* YCo4Sn6 (I-42m), (100) surface, 9.9 Å film: HSE06 hybrid DFT net magnetization 0.5 Bohr magnetons per atom
* In3Sn5 (Pmmm), neutral In vacancy (next to 2 In and 10 Sn), 32-atom cell: HSE06 hybrid DFT density of states within about 0.4 eV of the Fermi energy 0.461 states/eV per atom
* orthorhombic KInSe (Cmcm): HSE06 hybrid DFT effective mass of electrons 0.11 m0
* tetragonal Zr<sub>8</sub>C<sub>4</sub>O (P-4m2), boron substitutional on carbon (site 3 of 3), 1 in 8: DFT (PBEsol) density of states within about 0.4 eV of the Fermi energy 0.550 states/eV per atom
* Zn2TiO4 (P4322), Hf substituting for Ti, 1 in 4: DSH calculated max. energy gap near E<sub>F</sub> 5.577 eV, calculated ε(lowest unoccupied) − ε(highest occupied) 5.577 eV; vs measured: undoped Zn2TiO4 (cubic inverse spinel, Fd-3m): optical gap 3.56 eV (direct Tauc plot, phase assigned within multiphase powder, diffuse reflectance Tauc plot)
* monoclinic Pd<sub>3</sub>Au<sub>2</sub>SnAs<sub>2</sub> (Cm): PET-MAD-S 1.6 (machine-learned potential) (remark: doubtful: it relaxed to a cell whose proportions differ from the given one's by over 8%) bulk modulus K 85 GPa
* cubic MgScZnIn (F-43m): rMS-RPBEl calculated E<sub>gap</sub> 0.0 eV
* orthorhombic KNbO<sub>3</sub> (Amm2), ruthenium substitutional on niobium, 1 in 8: r2SCAN meta-GGA net μ<sub>spin</sub> per cell 3 Bohr magnetons
* orthorhombic Bi<sub>2</sub>SnO<sub>5</sub> (Cmc2<sub>1</sub>): evGW@r2SCAN energy at which optical absorption first reaches 10 per micrometre 4.523 eV, power reflection coefficient at 589 nm 13.95 %, refractive index at 589 nm 2.192, extinction coefficient at 589 nm 0.000, refractive index at 193 nm 2.456, extinction coefficient at 193 nm 1.174
* rock-salt NbC: WC density of states within about 0.4 eV of the Fermi energy 0.358 states/eV per atom
* (010)-oriented monoclinic MnGa<sub>2</sub>O<sub>4</sub> surface (C2/m), 4.5 Å film: HISS (remark: not the ground state; doubtful: it includes the strain energy of another functional's geometry) surface energy per unit area 1.5 J/m^2
* tetragonal MgScZr (I4mm): r2SCAN meta-GGA ΔH<sub>f</sub> -0.1 eV per atom
* tetragonal AgFeRh<sub>4</sub>Al<sub>2</sub> (P4/mmm): PET-OMat-S (machine-learned potential) V/N 14 Å³ per atom
* Fe4Rh4Ni5 (P-1), neutral Ni vacancy (next to 5 Fe, 4 Ni and 3 Rh), 26-atom cell: HSE06 hybrid DFT density of states within about 0.4 eV of the Fermi energy 0.354 states/eV per atom, spin polarization near the Fermi level -33.78 %, net μ<sub>spin</sub> per cell 40.82 Bohr magnetons, maximum spin magnetic moment on a single atom 3.493 Bohr magnetons
* (10-10)-oriented trigonal MgYAl<sub>4</sub> surface (P-3m1), 4.8 Å film: r2SCAN meta-GGA electron work function 3.6 eV
* (11-20)-oriented rhombohedral InAu<sub>2</sub>Sb surface (R-3m), 6.3 Å film: r2SCAN meta-GGA mean distance to the closest neighbouring atom 2.787 Å, z<sub>max</sub> − z<sub>min</sub> of the slab's atomic positions 4.442 Å, shortest interatomic contact 2.750 Å
* (110)-oriented cubic MgRh<sub>2</sub>In surface (Fm-3m), 6.6 Å film: r2SCAN meta-GGA mean distance to the closest neighbouring atom 2.667 Å, z<sub>max</sub> − z<sub>min</sub> of the slab's atomic positions 4.681 Å, shortest interatomic contact 2.597 Å
* Chevrel-phase Mo<sub>3</sub>Te<sub>4</sub>, phosphorus substitutional on tellurium (3-fold site), 1 in 16: r2SCAN meta-GGA unit-cell edge length a 10.29 Å, lattice constant c 11.97 Å, average distance from the dopant site to its 3 nearest neighbors 2.427 Å, per-atom volume change ΔV/V<sub>0</sub> -1.406 %
* tetragonal PtCo<sub>2</sub>CuAl<sub>4</sub> (I4/mmm): r2SCAN meta-GGA V/N 13 Å³ per atom
* monoclinic NbV<sub>6</sub>Mo<sub>2</sub> (C2/m): r2SCAN meta-GGA unit-cell edge length a 9.610 Å, unit-cell parameter b 3.061 Å, lattice constant c 9.177 Å, mass per unit volume 7.612 g/cm³, mean distance to the closest neighbouring atom 2.588 Å, conventional-cell β 107.4 deg
* Ni4Pd3Al (Fmmm): GAM net magnetization 0.3 Bohr magnetons per atom
* (110)-oriented tetragonal Fe<sub>2</sub>Co surface (I4/mmm), 4.0 Å film: DFT (PBEsol) surface energy per unit area 2.7 J/m^2
* (100)-oriented monoclinic Ta<sub>3</sub>WMo surface (C2/m), 13.1 Å film: SevenNet-0 (machine-learned potential) surface energy per unit area 2.7 J/m^2
* GdLa3O (Cmmm), Y substituting for Gd, 1 in 6: PET-OMat-S (machine-learned potential) energy of substitution -0.1 eV